Simulation summary

| formula | symmetry | theory | result |
|---|---|---|---|
| Li4MnSn2Se7 | Cc | HSE06 | calculated band gap 2.5 eV |
| tantalum cobalt boride (TaCoB) | Pnma | r2SCAN | volume 11 Å³/atom |
| barium palladium chloride (BaPdCl₄) | Pbcn | r²SCAN+rVV10 | bulk over shear modulus 2.57; longitudinal sound speed 3.33 km/s; transverse sound speed 1.68 km/s; mean sound speed 1.89 km/s; Debye temperature 189 K; minimum lattice thermal conductivity 0.42 W/(m K) |
| BaCuSeF | P4/nmm | r2SCAN | density 6.07 g/cm³ |
| Ca-Sc compound CaSc₂ | P4/nmm | r2SCAN | interband ε2 (3 eV) 5.3; interband ε2 (5 eV) 3.2 |
| Li₄CoPoO₆ | C2 | r²SCAN+U | volume 10 Å³/atom |
| sodium thallium calcium bromide (Na₃Tl₃CaBr₈) | R3̄m | r²SCAN+rVV10 | calculated band gap 3.1 eV |
| Na₂N₂O₃·H₂O | Pbcm | r2SCAN | electron density of states mass 15 m_e; effective density of conduction states at 300 K 1.4e+21 per cm³; distance to the next conduction band 0.00 eV; hole mass 4.7 m_e; hole density of states mass 5.3 m_e; effective density of valence states at 300 K 3e+20 per cm³ |
| C₈H₇N₃O₄ | P1̄ | r²SCAN+rVV10 | gap slope with pressure -20.6 meV/GPa; calculated gap slope with log volume 0.31 eV; calculated least direct gap slope with log volume -0.11 eV; hydrostatic bulk modulus 15.2 GPa |
| lithium holmium zirconium sulfide (LiHoZrS₄) | Imma | r2SCAN | mean electron mass 0.56 m_e |
| Ba₂SbI | R3̄m | r²SCAN+rVV10 shifted to the HSE06 gap | refractive index at 589 nm (across c) 2.84; refractive index at 589 nm (along c) 2.85 |
| Mg-Ni compound MgNi | Pm3̄m | r2SCAN | mean Bader basin volume (Mg) 5.3 Å³; mean Bader basin volume (Ni) 22.1 Å³ |